{"compound": "Mo₂CrS₂Se₄", "space_group": "P3m1, #156", "system": "-3% biaxial strain in the (0001) plane", "method": "r²SCAN+rVV10", "remark": "not the ground state; doubtful", "out-of-plane strain ε_⊥ for the (0001) orientation [%]": 1.472}
{"compound": "Ba₂In", "space_group": "I4/mcm, #140", "method": "PBEsol", "elastic constant C33 [GPa]": 33.42, "elastic constant C44 [GPa]": 7.88, "direction-averaged Drude plasma frequency [eV]": 2.406, "in-plane Drude plasma frequency [eV]": 1.971, "ħω_p,c [eV]": 3.097, "orientationally averaged ρλ figure of merit [10⁻¹⁶ Ω m²]": 32.33}
{"compound": "BaYZn2Ge2", "space_group": "P-3m1", "method": "MACE-MPA-0 (machine-learned potential)", "remark": "without LO-TO splitting", "maximum zone-center phonon frequency (no LO-TO splitting) [cm^-1]": 209}
{"compound": "InGa2P2As", "space_group": "I-4m2", "system": "at 1 GPa", "method": "r2SCAN", "volume per atom [Å³/atom]": 22.5}
{"compound": "Zn2TiO4", "space_group": "C2/m", "method": "r2SCAN", "mean distance between the titanium site and the 6 closest atoms [Å]": 1.982}
{"compound": "SrMgNI", "space_group": "P-6m2, #187", "method": "PBEsol", "ΔH_f [eV/atom]": -0.98}
{"compound": "YAu2Tl", "space_group": "Fm-3m", "method": "PBEsol", "minimum optical phonon frequency ω_min at the Γ point (imaginary modes negative) [cm^-1]": 69.99}
{"compound": "Hf₂CSb", "space_group": "R-3m, #166", "system": "on the lattice of Ti2CSb", "method": "LAK", "mean density of states in a window of roughly ±0.2 eV centred on E_F [states/eV per atom]": 0.457, "mean Fermi speed [10⁵ m/s]": 5.895}
{"compound": "BaSnWO₆", "space_group": "P312, #149", "method": "MS1", "ΔH_f [eV/atom]": -2.30}
{"compound": "RbMg₄SbBi₂", "space_group": "P4/mmm, #123", "method": "r2SCAN", "volume per atom [Å³/atom]": 32.2}
{"compound": "CaMg5Se6", "space_group": "C2/m", "system": "+1% biaxial strain in the (100) plane", "method": "PBEsol", "volume per atom [Å³/atom]": 21.4}
{"compound": "Na₃Sr₃P₂Sb", "space_group": "P-62m, #189", "method": "PET-OMat-S (machine-learned potential)", "bulk modulus K [GPa]": 34}
{"compound": "Cd6TeS4Se", "space_group": "Cm", "method": "HSE06", "mean separation ⟨d⟩ between sulfur and its 4 closest neighbors [Å]": 2.556, "mean separation ⟨d⟩ between tellurium and its 4 closest neighbors [Å]": 2.814}
{"compound": "Ti3AlC", "space_group": "Pm-3m", "system": "+2.25% uniaxial strain along [110]", "method": "PBEsol", "volume per atom [Å³/atom]": 14.4}
{"compound": "Cd₃SnTe₄", "space_group": "I-42m, #121", "method": "r2SCAN", "minimum optical phonon frequency ω_min at the Γ point (imaginary modes negative) [cm^-1]": 26.02}
{"compound": "NaAuP₂", "space_group": "Cm, #8", "method": "PBEsol", "mean distance between the sodium site and the 3 closest atoms [Å]": 2.878}
{"compound": "SnPbGe₃Si₃", "space_group": "Pm, #6", "system": "+2% biaxial strain in the (001) plane, other dimensions held", "method": "r2SCAN", "remark": "without LO-TO splitting", "maximum zone-center phonon frequency (no LO-TO splitting) [cm^-1]": 374}
{"compound": "Mo₂CuAl₉", "space_group": "P312, #149", "method": "PET-MAD-S 1.6 (machine-learned potential)", "bulk modulus K [GPa]": 115}
{"compound": "ZrAuIn", "space_group": "F-43m, #216", "system": "-2.25% biaxial strain in the (111) plane, other dimensions held", "method": "r2SCAN", "⟨d_NN⟩ [Å]": 2.752, "min. In–1NN distance [Å]": 2.752, "largest In–ligand distance in the first coordination shell [Å]": 2.783}
{"compound": "Ca2Zn2Sb2O", "space_group": "P63/mmc", "method": "HSE12s", "calculated E_g^dir [eV]": 1.882}
{"compound": "ordered Ga₀.₆₂₅In₀.₃₇₅N", "space_group": "P3m1, #156", "method": "PET-OMAD-S (machine-learned potential)", "bulk modulus K [GPa]": 155}
{"compound": "InGaO₃", "space_group": "Cmc2₁, #36", "system": "-0.75% uniaxial strain along [100]", "method": "HSE06+D3(BJ)", "calculated band-gap energy [eV]": 3.45, "experiment": "unstrained InGaO3 (β-Ga2O3 type, C2/m): band gap 3.3 eV (approximate)"}
{"compound": "eta-AuSn₄", "space_group": "Ccce, #68", "method": "PBEsol+D3(BJ)", "remark": "doubtful: it includes the strain energy of another functional's geometry", "ΔH_f [eV/atom]": -0.17, "experiment": "AuSn4 (η, Aea2): formation enthalpy -38.7 kJ/mol (273 K)"}
{"compound": "Ti₃C₂N", "space_group": "I4/mmm, #139", "method": "PET-OMAD-S (machine-learned potential)", "remark": "without LO-TO splitting", "maximum zone-center phonon frequency (no LO-TO splitting) [cm^-1]": 657}
{"compound": "Co₄Al₃Ge", "space_group": "P4/mmm, #123", "system": "-2% biaxial strain in the (001) plane", "method": "PBEsol", "mean density of states in a window of roughly ±0.2 eV centred on E_F [states/eV per atom]": 0.508, "spin polarisation in the vicinity of the Fermi level [%]": 9.54, "largest on-site spin moment [μ_B]": 0.507, "total energy per atom referenced to zero strain [meV/atom]": 7.560, "average in-plane normal stress (+ tensile, − compressive) [GPa]": -5.400}
{"compound": "Y₂CBr₂", "space_group": "R-3m, #166", "method": "HSE06+D3(BJ)", "volume per atom [Å³/atom]": 22.6}
{"compound": "SrCa3Mg6Ga2", "space_group": "R3m", "method": "SCAN", "calculated band-gap energy [eV]": 0.00}
{"compound": "BaSrZn₂SiGa", "space_group": "P3m1, #156", "method": "PBEsol", "minimum optical phonon frequency ω_min at the Γ point (imaginary modes negative) [cm^-1]": 61.90, "phonon-limited basal-plane resistivity at 300 K [uOhm cm]": 43.84, "phonon-induced electrical resistivity in the c direction at 300 K [uOhm cm]": 449.5, "dimensionless electron–phonon coupling λ_el-ph": 0.708, "electron MFP at 300 K [nm]": 3.568}
{"compound": "RbZnSbCl₆", "space_group": "P312, #149", "method": "r²SCAN+rVV10", "volume per atom [Å³/atom]": 30.3}
{"compound": "ordered Mg₀.₂Zn₀.₈", "space_group": "I4/m, #87", "system": "on the lattice of MgAl4", "method": "r²SCAN+D4", "mean density of states in a window of roughly ±0.2 eV centred on E_F [states/eV per atom]": 0.335}
{"compound": "LiCaCO₃F", "space_group": "P-6m2, #187", "method": "PBEsol", "calculated E_g^dir [eV]": 3.904}
{"compound": "InGaAsP", "space_group": "I2₁2₁2₁, #24", "method": "PBEsol", "ΔH_f [eV/atom]": -0.27}